Computed values

## amorphous In-Ga-O with In:Ga = 1:5, O atom (bonded to 1 In and 2 Ga at 1.87 to 2.16 Å) (the higher in coupling of 2 such), pristine, quenched model 7
HSE06 on r2SCAN geometries results
remark: such values missed their lab check; a learned potential made the glass
oxygen-17 quadrupolar coupling C_Q: 5.13 MHz

## amorphous In-Zn-O with In:Zn = 1:5, O atom (bonded to 4 Zn; 3.24 Å from the defect) at interstitial H (charge -1; as H on metal; nearest metals Zn at 1.7 Å, Zn at 1.8 Å, Zn at 2.2 Å, Zn at 2.7 Å and Zn at 2.7 Å)
HSE06 on r2SCAN geometries results
remark: such values missed their lab check; a learned potential made the glass; usually not the lowest form at this charge
oxygen-17 quadrupolar coupling C_Q: -1.74 MHz

## amorphous Ga-Zn-O with Ga:Zn = 2:1, O atom (bonded to 3 Ga; 3.17 Å from the defect) at an O vacancy (charge 0; the missing O was bonded to 2 Ga and 1 Zn; nearest metals Ga at 1.5 Å, Ga at 1.7 Å, Zn at 2.6 Å, Zn at 3.2 Å and Ga at 3.6 Å)
r2SCAN meta-GGA results
remark: such values missed their lab check; a learned potential made the glass; the sign means little, as η is near 1
oxygen-17 quadrupolar coupling C_Q: 5.40 MHz
asymmetry parameter of the nuclear quadrupole interaction: 0.98

## amorphous In-Ga-O with In:Ga = 2:1, O atom (bonded to 4 In; 3.49 Å from the defect) at interstitial H (charge +1; as a hydroxyl; nearest metals In at 2.6 Å, In at 2.6 Å, In at 2.8 Å, Ga at 2.8 Å and Ga at 3.0 Å)
r2SCAN meta-GGA results
remark: such values missed their lab check; a learned potential made the glass; the sign means little, as η is near 1
oxygen-17 quadrupolar coupling C_Q: -1.96 MHz
asymmetry parameter of the nuclear quadrupole interaction: 0.91

## amorphous In-Ga-Zn oxide (In:Ga:Zn = 3:2:1), O atom (bonded to 2 In and 1 Ga; 3.37 Å from the defect) at an O vacancy (charge 0; the missing O was bonded to 1 In, 2 Ga and 1 Zn; nearest metals In at 1.6 Å, Ga at 1.6 Å, Ga at 2.7 Å, Zn at 3.1 Å and Ga at 3.2 Å)
LAK on r2SCAN geometries results
remark: such values missed their lab check; a learned potential made the glass; the structure isn't a minimum in HSE06
oxygen-17 quadrupolar coupling C_Q: 3.70 MHz

## amorphous InGaZnO_x (In/Ga/Zn molar ratio 2/3/1), O atom (bonded to 2 In and 2 Zn; 3.26 Å from the defect) at interstitial H (charge -1; as a hydroxyl; nearest metals Zn at 2.4 Å, In at 2.5 Å, In at 2.5 Å, Ga at 2.7 Å and Ga at 2.7 Å)
LAK on r2SCAN geometries results
remark: such values missed their lab check; a learned potential made the glass; metals trap two of the electrons, and in HSE06 such forms are almost never as stable as charge +1
oxygen-17 quadrupolar coupling C_Q: -2.00 MHz

## amorphous Ga-Zn-O with Ga:Zn = 5:1, O atom (bonded to 2 Ga and 1 Zn at 1.83 to 2.02 Å), pristine, quenched model 7
HSE06 on r2SCAN geometries results
remark: such values missed their lab check; a learned potential made the glass
oxygen-17 quadrupolar coupling C_Q: 5.52 MHz

## amorphous InGaZnO_x (In/Ga/Zn molar ratio 1/2/1), O atom (bonded to 1 In, 1 Ga and 1 Zn; 3.73 Å from the defect) at an O vacancy (charge +2; the missing O was bonded to 1 In, 1 Ga and 2 Zn; nearest metals Ga at 2.5 Å, In at 2.6 Å, Zn at 2.6 Å, Zn at 3.4 Å and Ga at 3.5 Å)
HSE06 on r2SCAN geometries results
remark: such values missed their lab check; a learned potential made the glass
oxygen-17 quadrupolar coupling C_Q: 5.85 MHz

## amorphous In-Zn-O with In:Zn = 5:1, O atom (bonded to 2 In and 1 Zn; 1.64 Å from the defect) at interstitial H (charge +1; as a hydroxyl; nearest metals In at 2.5 Å, In at 2.6 Å, In at 2.7 Å, In at 2.8 Å and Zn at 2.9 Å)
r2SCAN meta-GGA results
remark: such values missed their lab check; a learned potential made the glass; the sign means little, as η is near 1
oxygen-17 quadrupolar coupling C_Q: 3.17 MHz
asymmetry parameter of the nuclear quadrupole interaction: 0.92

## amorphous InGaZnO_x (In/Ga/Zn molar ratio 1/1/4), O atom (bonded to 1 In and 2 Ga; to 1 In, 1 Ga and 1 Zn without the defect; 3.71 Å from the defect) at interstitial H (charge -1; as a hydroxyl; nearest metals Ga at 2.4 Å, Ga at 2.6 Å, Ga at 2.6 Å, Zn at 2.7 Å and Zn at 2.8 Å)
r2SCAN meta-GGA results
remark: such values missed their lab check; a learned potential made the glass; it may ionize in a larger cell; metals trap two of the electrons, and in HSE06 such forms are almost never as stable as charge +1; includes a lasting rearrangement of the glass
oxygen-17 quadrupolar coupling C_Q: -3.71 MHz
asymmetry parameter of the nuclear quadrupole interaction: 0.77

## low-density a-InGaZnO4 model with ρ = 5.53 g·cm⁻³, O atom (bonded to 1 In, 1 Ga and 2 Zn; 2.47 Å from the defect) at an O vacancy with one H 2.2 Å away (charge -1; as H on metal; the missing O was bonded to 2 In and 1 Ga; the metals nearest to the vacant site are In at 1.4 Å, In at 1.9 Å, Ga at 2.9 Å, Zn at 3.0 Å and Ga at 3.1 Å)
r2SCAN meta-GGA results
remark: such values missed their lab check; a learned potential made the glass; it may ionize in a larger cell; metals trap two of the electrons, and in HSE06 such forms are almost never as stable as charge +1; the sign means little, as η is near 1
oxygen-17 quadrupolar coupling C_Q: -4.38 MHz
asymmetry parameter of the nuclear quadrupole interaction: 0.99

## amorphous Ga2O3, O atom (bonded to 3 Ga; 3.24 Å from the defect) at an O vacancy (charge 0; the missing O was bonded to 3 Ga; nearest metals Ga at 1.4 Å, Ga at 1.5 Å, Ga at 2.8 Å, Ga at 3.2 Å and Ga at 3.3 Å)
HSE06 on r2SCAN geometries results
remark: such values missed their lab check; a learned potential made the glass
oxygen-17 quadrupolar coupling C_Q: 6.80 MHz

## amorphous InGaZnO_x (In/Ga/Zn molar ratio 5/1/3), O atom (bonded to 3 In and 1 Zn; 2.68 Å from the defect) at an O vacancy with one H 3.7 Å away (charge +1; as H on metal; the missing O was bonded to 3 In and 1 Zn; the metals nearest to the vacant site are Zn at 1.6 Å, In at 2.1 Å, In at 2.6 Å, Zn at 3.0 Å and In at 3.0 Å)
r2SCAN meta-GGA results
remark: such values missed their lab check; a learned potential made the glass
oxygen-17 quadrupolar coupling C_Q: 1.71 MHz
asymmetry parameter of the nuclear quadrupole interaction: 0.67

## amorphous InGaZnO_x (In/Ga/Zn molar ratio 4/1/1), O atom (bonded to 3 In and 1 Zn; to 4 In and 1 Zn without the defect; 2.87 Å from the defect) at an O vacancy holding one H (charge -1; as H on metal; the missing O was bonded to 4 In; nearest metals In at 1.6 Å, In at 2.0 Å, In at 2.3 Å, In at 2.7 Å and In at 3.8 Å)
LAK on r2SCAN geometries results
remark: such values missed their lab check; a learned potential made the glass; it may ionize in a larger cell; metals trap two of the electrons, and in HSE06 such forms are almost never as stable as charge +1
oxygen-17 quadrupolar coupling C_Q: 0.45 MHz

## In2O3 (amorphous), O atom (bonded to 3 In; to 4 In without the defect; 1.52 Å from the defect) at an O vacancy (charge +2; the missing O was bonded to 4 In; nearest metals In at 2.4 Å, In at 2.4 Å, In at 2.4 Å, In at 2.5 Å and In at 3.1 Å)
LAK on r2SCAN geometries results
remark: such values missed their lab check; a learned potential made the glass
oxygen-17 quadrupolar coupling C_Q: 3.04 MHz

## amorphous InGaZnO_x (In/Ga/Zn molar ratio 10/1/1), O atom (bonded to 3 In; 2.73 Å from the defect) at an O vacancy (charge +2; the missing O was bonded to 2 In and 1 Zn; nearest metals In at 2.4 Å, Zn at 2.5 Å, In at 2.6 Å, In at 3.3 Å and In at 3.6 Å)
HSE06 on r2SCAN geometries results
remark: such values missed their lab check; a learned potential made the glass; the structure isn't a minimum in HSE06; includes a lasting rearrangement of the glass
oxygen-17 quadrupolar coupling C_Q: 5.50 MHz

## amorphous InGaZnO_x (In/Ga/Zn molar ratio 2/1/2), O atom (bonded to 4 In at 2.05 to 2.20 Å), pristine, quenched model 7
r2SCAN meta-GGA results
remark: such values missed their lab check; a learned potential made the glass
oxygen-17 quadrupolar coupling C_Q: -2.33 MHz
asymmetry parameter of the nuclear quadrupole interaction: 0.24

## amorphous InGaZnO_x (In/Ga/Zn molar ratio 1/4/1), O atom (bonded to 1 In, 2 Ga and 1 Zn; 2.57 Å from the defect) at an O vacancy (charge +2; the missing O was bonded to 1 In, 2 Ga and 1 Zn; nearest metals Ga at 1.9 Å, Zn at 2.2 Å, In at 2.3 Å, Ga at 2.4 Å and Ga at 3.5 Å)
r2SCAN meta-GGA results
remark: such values missed their lab check; a learned potential made the glass; includes a lasting rearrangement of the glass
oxygen-17 quadrupolar coupling C_Q: -2.93 MHz
asymmetry parameter of the nuclear quadrupole interaction: 0.77

## amorphous In-Ga-Zn oxide (In:Ga:Zn = 1:3:6), O atom (bonded to 1 In, 2 Ga and 1 Zn; 3.11 Å from the defect) at an O vacancy (charge 0; the missing O was bonded to 2 Ga and 1 Zn; nearest metals Ga at 1.5 Å, Ga at 1.6 Å, Zn at 2.4 Å, Ga at 3.3 Å and Zn at 3.5 Å)
LAK on r2SCAN geometries results
remark: such values missed their lab check; a learned potential made the glass
oxygen-17 quadrupolar coupling C_Q: -2.57 MHz

## amorphous InGaZnO_x (In/Ga/Zn molar ratio 1/1/2), O atom (bonded to 1 In and 2 Ga at 1.84 to 2.11 Å), pristine, quenched model 7
r2SCAN meta-GGA results
remark: such values missed their lab check; a learned potential made the glass
oxygen-17 quadrupolar coupling C_Q: 5.92 MHz
asymmetry parameter of the nuclear quadrupole interaction: 0.36

## amorphous In-Zn-O with In:Zn = 2:1, O atom (bonded to 3 In and 1 Zn; 2.80 Å from the defect) at interstitial H (charge +1; as a hydroxyl; nearest metals Zn at 2.5 Å, In at 2.6 Å, In at 2.6 Å, Zn at 2.7 Å and In at 2.8 Å)
LAK on r2SCAN geometries results
remark: such values missed their lab check; a learned potential made the glass
oxygen-17 quadrupolar coupling C_Q: -1.12 MHz

## amorphous Ga-Zn oxide (Ga:Zn = 1:5), O atom (bonded to 4 Zn; 3.82 Å from the defect) at interstitial H (charge -1; as a hydroxyl; nearest metals Zn at 2.2 Å, Zn at 2.4 Å, Zn at 2.4 Å, Zn at 2.4 Å and Zn at 2.8 Å)
LAK on r2SCAN geometries results
remark: such values missed their lab check; a learned potential made the glass; it may ionize in a larger cell; metals trap two of the electrons, and in HSE06 such forms are almost never as stable as charge +1; includes a lasting rearrangement of the glass; the sign means little, as η is near 1
oxygen-17 quadrupolar coupling C_Q: 1.76 MHz

## amorphous InGaZnO_x (In/Ga/Zn molar ratio 3/1/2), O atom (bonded to 1 In and 2 Zn; 1.46 Å from the defect) at interstitial H (charge -1; as a hydroxyl; nearest metals Ga at 2.3 Å, Zn at 2.5 Å, In at 2.6 Å, In at 2.8 Å and Zn at 2.8 Å)
LAK on r2SCAN geometries results
remark: such values missed their lab check; a learned potential made the glass; it may ionize in a larger cell; metals trap two of the electrons, and in HSE06 such forms are almost never as stable as charge +1
oxygen-17 quadrupolar coupling C_Q: 2.55 MHz

## amorphous InGaZnO_x (In/Ga/Zn molar ratio 5/1/6), O atom (bonded to 4 Zn; 3.66 Å from the defect) at interstitial H (charge -1; as a hydroxyl; nearest metals Zn at 2.2 Å, Zn at 2.4 Å, In at 2.5 Å, Zn at 2.7 Å and In at 2.7 Å)
LAK on r2SCAN geometries results
remark: such values missed their lab check; a learned potential made the glass; it may ionize in a larger cell; metals trap two of the electrons, and in HSE06 such forms are almost never as stable as charge +1
oxygen-17 quadrupolar coupling C_Q: 1.83 MHz

## amorphous In-Zn-O with In:Zn = 1:1, O atom (bonded to 2 In and 2 Zn; 3.68 Å from the defect) at interstitial H (charge +1; as a hydroxyl; nearest metals Zn at 2.3 Å, Zn at 2.3 Å, Zn at 2.6 Å, Zn at 2.9 Å and In at 3.0 Å)
HSE06 on r2SCAN geometries results
remark: such values missed their lab check; a learned potential made the glass
oxygen-17 quadrupolar coupling C_Q: -2.45 MHz

## amorphous InGaZnO_x (In/Ga/Zn molar ratio 3/1/1), O atom (bonded to 3 In and 1 Zn at 2.03 to 2.30 Å), pristine, quenched model 7
r2SCAN meta-GGA results
remark: such values missed their lab check; a learned potential made the glass
oxygen-17 quadrupolar coupling C_Q: 3.45 MHz
asymmetry parameter of the nuclear quadrupole interaction: 0.48

## amorphous Ga-Zn-O with Ga:Zn = 1:1, O atom (bonded to 1 Ga and 2 Zn; 2.05 Å from the defect) at interstitial H (charge -1; as a hydroxyl; nearest metals Zn at 2.4 Å, Zn at 2.5 Å, Ga at 2.6 Å, Ga at 2.8 Å and Zn at 3.0 Å)
r2SCAN meta-GGA results
remark: such values missed their lab check; a learned potential made the glass; metals trap two of the electrons; includes a lasting rearrangement of the glass
oxygen-17 quadrupolar coupling C_Q: 4.80 MHz
asymmetry parameter of the nuclear quadrupole interaction: 0.53

## amorphous InGaZnO_x (In/Ga/Zn molar ratio 2/1/3), O atom (bonded to 4 Zn; 2.87 Å from the defect) at an O vacancy holding two H (charge +2; as one H on metal and a hydroxyl; the missing O was bonded to 1 Ga and 3 Zn; nearest metals Zn at 1.9 Å, Zn at 2.0 Å, Zn at 2.3 Å, Ga at 3.1 Å and Zn at 3.4 Å)
LAK on r2SCAN geometries results
remark: such values missed their lab check; a learned potential made the glass
oxygen-17 quadrupolar coupling C_Q: 2.75 MHz

## amorphous In-Ga-O with In:Ga = 1:2, O atom (bonded to 4 In; to 3 In without the defect; 3.57 Å from the defect) at interstitial H (charge -1; as a hydroxyl; nearest metals Ga at 2.3 Å, In at 2.5 Å, In at 2.5 Å, In at 2.8 Å and Ga at 3.1 Å)
r2SCAN meta-GGA results
remark: such values missed their lab check; a learned potential made the glass; metals trap two of the electrons, and in HSE06 such forms are almost never as stable as charge +1; includes a lasting rearrangement of the glass
oxygen-17 quadrupolar coupling C_Q: 1.99 MHz
asymmetry parameter of the nuclear quadrupole interaction: 0.68

## amorphous InGaZnO_x (In/Ga/Zn molar ratio 1/3/2), O atom (bonded to 1 Ga and 2 Zn at 1.85 to 1.95 Å), pristine, quenched model 8
r2SCAN meta-GGA results
remark: such values missed their lab check; a learned potential made the glass
oxygen-17 quadrupolar coupling C_Q: 4.48 MHz
asymmetry parameter of the nuclear quadrupole interaction: 0.35

## amorphous Ga-Zn oxide (Ga:Zn = 1:2), O atom (bonded to 1 Ga and 2 Zn; 3.82 Å from the defect) at an O vacancy with one H 4.0 Å away (charge -1; as H on metal; the missing O was bonded to 1 Ga and 2 Zn; the metals nearest to the vacant site are Zn at 1.4 Å, Zn at 1.7 Å, Ga at 2.1 Å, Ga at 3.1 Å and Zn at 3.2 Å)
r2SCAN meta-GGA results
remark: such values missed their lab check; a learned potential made the glass; metals trap two of the electrons, and in HSE06 such forms are almost never as stable as charge +1
oxygen-17 quadrupolar coupling C_Q: 4.47 MHz
asymmetry parameter of the nuclear quadrupole interaction: 0.24

## amorphous In-Zn oxide (In:Zn = 1:3), O atom (bonded to 4 Zn at 1.95 to 2.09 Å), defect-free, quenched sample 7
r2SCAN meta-GGA results
remark: such values missed their lab check; a learned potential made the glass
oxygen-17 quadrupolar coupling C_Q: 1.91 MHz
asymmetry parameter of the nuclear quadrupole interaction: 0.62